First-principles data

Formula, Symmetry, System, Functional, Remark, Result
B27-TiB, -, -, TASK, not checked against measurements, "areal ballistic conductance for transport normal to the (111) plane 0.848 ×10¹⁵ S/m²; ballistic conductance per area, mean over all planes 0.712 ×10¹⁵ S/m²"
LiIrIn2, "Fm-3m, no. 225", -, RPBE, not checked against measurements, "areal ballistic conductance for transport normal to the (001) plane 0.757 ×10¹⁵ S/m²; areal ballistic conductance for transport normal to the (110) plane 0.729 ×10¹⁵ S/m²; areal ballistic conductance for transport normal to the (111) plane 0.742 ×10¹⁵ S/m²; ballistic conductance per area, mean over all planes 0.742 ×10¹⁵ S/m²"
AuCu3-type YIn3, Pm-3m, -, RPBE, not checked against measurements, "areal ballistic conductance for transport normal to the (001) plane 0.641 ×10¹⁵ S/m²; areal ballistic conductance for transport normal to the (110) plane 0.640 ×10¹⁵ S/m²; areal ballistic conductance for transport normal to the (111) plane 0.630 ×10¹⁵ S/m²; ballistic conductance per area, mean over all planes 0.642 ×10¹⁵ S/m²"
KGa, "Pnma, no. 62", "relaxed using the r2SCAN functional, b the shortest axis and a the longest", LAK, -, areal ballistic conductance for transport normal to the (111) plane 0.199 ×10¹⁵ S/m²
Cr3Si-type Nb3Pt, -, structure optimized with r2SCAN, LAK, the lattice has imaginary phonons at 295 K in one or more functionals, areal ballistic conductance for transport normal to the (001) plane 0.540 ×10¹⁵ S/m²; areal ballistic conductance for transport normal to the (110) plane 0.559 ×10¹⁵ S/m²; areal ballistic conductance for transport normal to the (111) plane 0.570 ×10¹⁵ S/m²
ZrNiGa, "P-62m, no. 189", -, DFT-HSE06, not checked against measurements; the lattice has imaginary phonons at 295 K in one or more functionals, "areal ballistic conductance for transport normal to the (0001) plane 0.573 ×10¹⁵ S/m²; areal ballistic conductance for transport normal to the (10-10) plane 0.0788 ×10¹⁵ S/m²; areal ballistic conductance for transport normal to the (11-20) plane 0.0792 ×10¹⁵ S/m²; areal ballistic conductance for transport normal to the (10-11) plane 0.495 ×10¹⁵ S/m²; ballistic conductance per area, mean over all planes 0.297 ×10¹⁵ S/m²"
YPd3S4, "Pm-3n, no. 223", structure optimized with r2SCAN, DFT-r2SCAN, -, areal ballistic conductance for transport normal to the (001) plane 0.244 ×10¹⁵ S/m²; areal ballistic conductance for transport normal to the (110) plane 0.270 ×10¹⁵ S/m²; areal ballistic conductance for transport normal to the (111) plane 0.286 ×10¹⁵ S/m²
CaPdIn2, "Cmcm, no. 63", "r2SCAN cell and atomic positions, with b > c > a", LAK, -, areal ballistic conductance for transport normal to the (111) plane 0.484 ×10¹⁵ S/m²
CsCl-type ScAg, -, structure optimized with r2SCAN, DFT-PBEsol, -, areal ballistic conductance for transport normal to the (001) plane 0.658 ×10¹⁵ S/m²; areal ballistic conductance for transport normal to the (110) plane 0.730 ×10¹⁵ S/m²; areal ballistic conductance for transport normal to the (111) plane 0.760 ×10¹⁵ S/m²
HfSb2, Pnnm, "r2SCAN structure, axes c < a < b", LAK, -, areal ballistic conductance for transport normal to the (111) plane 0.0922 ×10¹⁵ S/m²
Pd2As, Cmc21, "r2SCAN structure, axes a < c < b", DFT-PBEsol, -, areal ballistic conductance for transport normal to the (001) plane 0.293 ×10¹⁵ S/m²; areal ballistic conductance for transport normal to the (100) plane 0.304 ×10¹⁵ S/m²; areal ballistic conductance for transport normal to the (010) plane 0.291 ×10¹⁵ S/m²; areal ballistic conductance for transport normal to the (110) plane 0.303 ×10¹⁵ S/m²; areal ballistic conductance for transport normal to the (101) plane 0.302 ×10¹⁵ S/m²; areal ballistic conductance for transport normal to the (011) plane 0.299 ×10¹⁵ S/m²
ScNi2, Fd-3m, r2SCAN structure, DFT-PBEsol, -, areal ballistic conductance for transport normal to the (001) plane 0.497 ×10¹⁵ S/m²; areal ballistic conductance for transport normal to the (110) plane 0.521 ×10¹⁵ S/m²; areal ballistic conductance for transport normal to the (111) plane 0.537 ×10¹⁵ S/m²
ZrCu2Zn, "Fm-3m, no. 225", structure optimized with r2SCAN, r2SCAN with spin–orbit coupling, -, areal ballistic conductance for transport normal to the (001) plane 0.474 ×10¹⁵ S/m²; areal ballistic conductance for transport normal to the (110) plane 0.497 ×10¹⁵ S/m²; areal ballistic conductance for transport normal to the (111) plane 0.513 ×10¹⁵ S/m²
Mo5As4, I4/m, r2SCAN structure, r2SCAN with spin–orbit coupling, -, areal ballistic conductance for transport normal to the (001) plane 0.605 ×10¹⁵ S/m²; areal ballistic conductance for transport normal to the (100) plane 0.253 ×10¹⁵ S/m²; areal ballistic conductance for transport normal to the (110) plane 0.252 ×10¹⁵ S/m²; areal ballistic conductance for transport normal to the (101) plane 0.582 ×10¹⁵ S/m²; areal ballistic conductance for transport normal to the (111) plane 0.561 ×10¹⁵ S/m²
Sr3In11, "Immm, no. 71", "r2SCAN-relaxed structure, a < b < c", DFT-r2SCAN, -, areal ballistic conductance for transport normal to the (001) plane 0.354 ×10¹⁵ S/m²; areal ballistic conductance for transport normal to the (100) plane 0.379 ×10¹⁵ S/m²; areal ballistic conductance for transport normal to the (010) plane 0.314 ×10¹⁵ S/m²; areal ballistic conductance for transport normal to the (110) plane 0.374 ×10¹⁵ S/m²; areal ballistic conductance for transport normal to the (101) plane 0.376 ×10¹⁵ S/m²; areal ballistic conductance for transport normal to the (011) plane 0.344 ×10¹⁵ S/m²
α-ThSi2-type LaSi2, -, -, LAK, not checked against measurements, "areal ballistic conductance for transport normal to the (001) plane 0.480 ×10¹⁵ S/m²; areal ballistic conductance for transport normal to the (100) plane 0.521 ×10¹⁵ S/m²; areal ballistic conductance for transport normal to the (110) plane 0.527 ×10¹⁵ S/m²; areal ballistic conductance for transport normal to the (101) plane 0.511 ×10¹⁵ S/m²; areal ballistic conductance for transport normal to the (111) plane 0.526 ×10¹⁵ S/m²; ballistic conductance per area, mean over all planes 0.510 ×10¹⁵ S/m²"